We ran r2SCAN+U+rVV10 on TlMn2InBr8 in C2/m and found that its Neel temperature is 2.3 K, its mean field temperature is 5.2 K, its Curie Weiss temperature is -11 K, its magnon bandwidth is 0.76 meV and its fastest magnon speed is 0.52 km/s. We ran r²SCAN on TaZnSr2O6 in P2_1/c and found that its net spin moment (with spin-orbit coupling) is 0.98 μB per formula unit.